1. Ag$_4$PdY [#160]: r²SCAN-L density of electronic states g(E) within roughly 0.2 eV on either side of the Fermi level 0.558 states/eV per atom
2. ZnAu$_2$LaGe [#119]: hybrid DFT (HSE06) density of electronic states g(E) within roughly 0.2 eV on either side of the Fermi level 0.339 states/eV per atom